Computed values

| crystal | space group | theory | result |
|---|---|---|---|
| ZrSn3S7Se | R3m | DFT-PBEsol | volume 23.5 Å³/atom |
| ZrAuSb | Pnma | MS-PBEl | density of states within about 0.4 eV of the Fermi level 0.427 states/eV per atom |
| Au2Ag2In | C2/c | DFT-HSE06 | density of states within about 0.2 eV of the Fermi level 0.269 states/eV per atom |
| ScAl6BN8 | P3m1 | SCAN | hole mass (harmonic mean over directions) 0.961 m_e |